Calculated properties

Compound	Space group	Case	Theory	Work function Φ [eV]
ScInN2	P4/mmm	(110) surface, 6.8 Å film	DFT-PBE	3.9
gamma-Nb4N3	I4/mmm, no. 139	(100) surface, 10.9 Å film	DFT-PBE	3.2
CeNi2SiGe	I4mm, no. 107	(100) surface, 8.2 Å film	DFT (r2SCAN)	3.9
B2 MgLi	Pm-3m, no. 221	(110) surface, 14.5 Å film	DFT-PBEsol	3.7
Mg4Ni3	C2/m, no. 12	(001) surface, 10.7 Å film	DFT-PBEsol	3.4
zinc-blende GaBi	F-43m, no. 216	(110) surface, 6.7 Å film	DFT-PBEsol	4.3
C3Si5	R3m, no. 160	(11-20) surface, 7.9 Å film	WC	4.7
CoNiSi4	I4_1/amd, no. 141	(110) surface, 3.8 Å film	DFT-PBEsol	4.7
TaMoSe4	-	nanosheet	rVV10	5.5
HfZr2N3	I4/mmm	(110) surface, 9.2 Å film	DFT (r2SCAN)	2.0
δ-Al3Ni2	P-3m1, no. 164	(10-10) surface, 10.5 Å film	DFT-PBE	4.6
LuNi2B2C	I4/mmm, no. 139	(100) surface, 3.5 Å film	DFT (r2SCAN)	4.6